Ru$_4$Al$_3$Ge in P4/mmm, no. 123; PET-OMat-S (machine-learned potential); lowest optical phonon frequency at Γ (imaginary shown as negative) 69.68 cm-1
La$_3$YS$_6$ in P3m1, no. 156; vdW-DF3-opt2; computed min. direct gap 2.131 eV
Ca4Cu4As2BiSb in Imm2; r2SCAN+SOC; volume per atom 22.0 Å³/atom
Ti$_3$GaC$_2$ in P6$_3$/mmc, no. 194; DFT-HSE06; density of states within about 0.4 eV of the Fermi energy 0.220 states/eV per atom; G$_{VRH}$ 146.2 GPa; VRH Young's modulus 344.3 GPa; c$_{11}$ 405.7 GPa; c$_{12}$ 87.25 GPa; c$_{13}$ 73.89 GPa